DFT results

Task: estimate the r2SCAN meta-GGA result for hexagonal ScMo2N3 (P6_3/mmc).
Answer: mass density 7.49 g cm⁻³, formation energy ΔE_cp relative to the most competing phases 204 meV per atom, cohesive energy (E_coh) 5.83 eV atom⁻¹ and DOS at the Fermi level 0.34 per eV per atom